Computed values

| Compound | System | Theory | Remark | Energy of the final state relative to the neutral passivated site alone and a hole at the valence edge of In0.5Ga0.5As [eV] |
|---|---|---|---|---|
| a Ga dangling bond (backed by two As and one O) near the interface of Al2O3 on cation-terminated In0.5Ga0.5As(001) | 0.5 Å into the In0.5Ga0.5As from interface 2, the lower cation-terminated (001) face of In0.5Ga0.5As against Al2O3, total charge +1, reaction: Ga-H → bare Ga + H in a nearby bond | r2SCAN | one path at one site in one model; the bonds that change differ from those named; the products have a lower arrangement; not checked against measurements | 1.04 |